r2SCAN+U+rVV10 run on FeOBr [P21/c] finished: cell volume per atom = 21.0 A^3/atom
r2SCAN meta-GGA run on BeP₂ [I4₁/amd] finished: density ρ = 2.51 g/cm3, decomposition energy ΔEd (compound minus competing phases) = 62 meV atom⁻¹, cohesive energy = 3.86 eV atom⁻¹, density of states at the Fermi level = 0.01 per eV per atom; vs experiment: BeP2 (phase not stated): density 2.49 g/cm³